DFT results

Q: What does DFT-LDA give for GaAl4PSb4 [Imm2]?
A: The calculated energy gap is 0.39 eV.

Q: What does HSE06 hybrid DFT give for BaHg2(110) [Imma, no. 74] (10.8 Å thick film)?
A: The calculated energy gap is 0.00 eV.

Task: estimate the r2SCAN0 result for In2STe4 [C2/m, no. 12].
Answer: calculated energy gap 1.85 eV

Q: What does HSE06 hybrid DFT give for a (010) thin film of titanium orthosilicate (thickness ≈ 9 Å, indices referred to the ordered cell)?
A: The calculated energy gap is 3.98 eV.

Task: estimate the DFT-LDA result for AlAs4BGa2 [R3m, no. 160].
Answer: calculated energy gap 0.15 eV

Q: What does HSE06 hybrid DFT give for Se5Tl2(110) [C2/m, no. 12] (12.3 Å thick film)?
A: The calculated energy gap is 1.49 eV.

Measurements on bulk Bi2O6Sr (P-31m) find an optical gap of 1.93 eV (diffuse reflectance).
Q: What does HISS give for Bi2O6Sr(10-11) [P6_3/mcm, no. 193] (6.6 Å thick film)?
A: The calculated energy gap is 3.29 eV.

Q: What does r2SCAN+D3(BJ) give for AgAl3Ge2Sc3(10-10) [P-62m, no. 189] (5.8 Å thick film)?
A: The calculated energy gap is 0.00 eV.